Computed values

With HSE06, we obtain for the neutral V$_{O}$ defect (next to 1 Mg, 2 Si and 1 Zn) in Zn$_{3}$MgSi$_{2}$O$_{8}$ (Imm2, #44) (28-atom supercell) a calculated largest eigenvalue gap in the neighborhood of the Fermi level of 2.894 eV and a calculated E$_{LUMO}$ − E$_{HOMO}$ of 2.894 eV.

With HSE06, we obtain for Ag2HgGeS2Se2 (Fmm2) a calculated largest eigenvalue gap in the neighborhood of the Fermi level of 0.797 eV and a calculated E$_{LUMO}$ − E$_{HOMO}$ of 0.797 eV.

With r²SCAN, we obtain for Sr substituting for Ac in NaLi2AcP2 (P-3m1) (11.1% Sr) a calculated largest eigenvalue gap in the neighborhood of the Fermi level of 1.275 eV and a calculated E$_{LUMO}$ − E$_{HOMO}$ of 0.000 eV.

Calculations on the As$_{Te}$ defect (next to 3 Cd and 1 Mg) in Cd$_{3}$Mg$_{3}$S$_{4}$Te$_{2}$ (P3m1, #156) (1/8 substitution) with HSE06 (remark: doubtful) yield a calculated largest eigenvalue gap in the neighborhood of the Fermi level of 0.683 eV, a cell spin magnetic moment of 0.000 Bohr magnetons and a largest atomic spin magnetic moment of 0.000 Bohr magnetons.

With PBE0, we obtain for the In$_{Cu}$ defect in chalcopyrite-type CuPN$_{2}$ (In doping level: 25%) (remark: doubtful) a calculated largest eigenvalue gap in the neighborhood of the Fermi level of 1.651 eV.

With DD-RSH-CAM, we obtain for GaNa$_{3}$F$_{6}$ (R-3, #148) a calculated largest eigenvalue gap in the neighborhood of the Fermi level of 13.68 eV and a calculated E$_{LUMO}$ − E$_{HOMO}$ of 13.68 eV.

With PBEsol, we obtain for V$_{2}$Mg$_{3}$O$_{8}$ (R-3m, #166) a calculated largest eigenvalue gap in the neighborhood of the Fermi level of 3.357 eV and a calculated E$_{LUMO}$ − E$_{HOMO}$ of 3.357 eV. In experiments on V2Mg3O8 (Cmce), the optical gap is 3.85 eV (fundamental absorption boundary, optical absorption).

Calculations on the neutral V$_{S}$ defect (site 6 of 6) in Pb$_{5}$Mg$_{3}$S$_{8}$ (Amm2, #38) (32-atom supercell) with LDA yield a calculated largest eigenvalue gap in the neighborhood of the Fermi level of 0.417 eV and a calculated E$_{LUMO}$ − E$_{HOMO}$ of 0.417 eV.

With M06-SX, we obtain for the Te$_{S}$ defect (next to 1 Ca and 5 Sr) in ordered Sr$_{0.75}$Ca$_{0.25}$S (Cmmm, #65) (1/16 substitution) a calculated largest eigenvalue gap in the neighborhood of the Fermi level of 3.304 eV and a calculated E$_{LUMO}$ − E$_{HOMO}$ of 3.304 eV.

Calculations on the neutral V$_{Se}$ defect (site 1 of 2) in ordered ZnS$_{0.75}$Se$_{0.25}$ (Cm, #8) (32-atom supercell) with HSE06 yield a calculated largest eigenvalue gap in the neighborhood of the Fermi level of 2.382 eV and a calculated E$_{LUMO}$ − E$_{HOMO}$ of 2.382 eV.

Calculations on the neutral S$_{Pb}$ defect (site 2 of 3) in SnPb$_{3}$SSe$_{3}$ (P1, #1) (32-atom supercell) with HSE06 (remark: doubtful: the cells may differ in a second way, such as a distortion that only some of them made, so their differences needn't come from the stated change) yield a calculated largest eigenvalue gap in the neighborhood of the Fermi level of 0.714 eV and a calculated E$_{LUMO}$ − E$_{HOMO}$ of 0.714 eV.

With HSE06, we obtain for B$_{3}$P$_{2}$Sb (P3m1, #156) a calculated largest eigenvalue gap in the neighborhood of the Fermi level of 0.600 eV and a calculated E$_{LUMO}$ − E$_{HOMO}$ of 0.600 eV.